First-principles data

We ran WC on LiBiPb2O6 (space group #123) (remark: doubtful: it includes the strain energy of another functional's geometry) and found that its ΔH_f is -0.80 eV per atom. We ran r2SCAN+rVV10 on Mo2Pt (space group #155) (remark: doubtful: it includes the strain energy of another functional's geometry) and found that its ΔH_f is -0.11 eV per atom. When YLuF6 (space group #10) is calculated with GGA-PBEsol, the ΔH_f is -4.05 eV per atom. When Zr3Pb3C4Ge2 (space group #156) is calculated with r2SCAN+rVV10, the ΔH_f is 0.44 eV per atom. When TiTa2NbN4 (space group R3m) is calculated with r²SCAN, the ΔH_f is -1.26 eV per atom. We ran GGA-PBEsol on BaSn (space group #63) and found that its ΔH_f is -0.74 eV per atom. We ran rev-vdW-DF2 on CrTeO6 (space group #31) and found that its ΔH_f is -1.14 eV per atom. We ran r2SCAN+rVV10 on BiO2 (space group I41/amd) and found that its ΔH_f is -1.08 eV per atom. When ZrSnS4 (space group #65) is calculated with revTPSS (remark: doubtful: it includes the strain energy of another functional's geometry), the ΔH_f is -0.90 eV per atom. We ran GGA-PBE on La3MnBr3 (space group Pm-3m) (remark: not the ground state) and found that its ΔH_f is -1.10 eV per atom. When ordered Si2.5Ge0.5C2 (space group #160) is calculated with rev-vdW-DF2, the ΔH_f is 0.45 eV per atom. When Pb2TiSnO6 (space group #25) is calculated with GGA-PBE, the ΔH_f is -1.85 eV per atom. We ran GGA-PBE on 15R-ZnS and found that its ΔH_f is -0.92 eV per atom. Experiment gives ZnS (F-43m) a formation enthalpy of -205.98 kJ/mol (298 K, more stable of two crystalline forms). When pyrochlore Os2Hg2O7 is calculated with GGA-PBE, the ΔH_f is -0.74 eV per atom. We ran MS2 on Pd4Au3Ag2Sn3 (space group #164) (remark: doubtful: it includes the strain energy of another functional's geometry) and found that its ΔH_f is -0.31 eV per atom. When WMo5 (space group #10) is calculated with PET-OMAD-S (machine-learned potential), the ΔH_f is 0.00 eV per atom. We ran optB88-vdW on ScSb3Se3Te3 (space group #160) (remark: doubtful: it includes the strain energy of another functional's geometry) and found that its ΔH_f is -0.52 eV per atom. When MgZn5Se3Te3 (space group #156) is calculated with WC, the ΔH_f is -0.47 eV per atom. We ran TPSS on Ba2TiSnO6 (space group #123) (remark: doubtful: it includes the strain energy of another functional's geometry) and found that its ΔH_f is -2.71 eV per atom. When ordered TiGa0.5Al0.5 (space group #25) is calculated with DFT-LDA, the ΔH_f is -0.48 eV per atom. We ran GGA-PBE on SrHfO3 (space group #127) (remark: doubtful: it includes the strain energy of another functional's geometry) and found that its ΔH_f is -3.46 eV per atom. Experiment gives SrHfO3 (Pnma) a formation enthalpy of -426.26 kcal/mol, or -3.6969 eV/atom (298 K). We ran GGA-PBE on Si6GeSn5 (space group #156) and found that its ΔH_f is 0.15 eV per atom. We ran PET-OMat-S (machine-learned potential) on ordered Ge0.2Si0.8C (space group #160) and found that its ΔH_f is -0.12 eV per atom. We ran DFT-LDA on ordered Sc0.8Al0.2N (space group #166) (remark: doubtful: it includes the strain energy of another functional's geometry) and found that its ΔH_f is -2.41 eV per atom.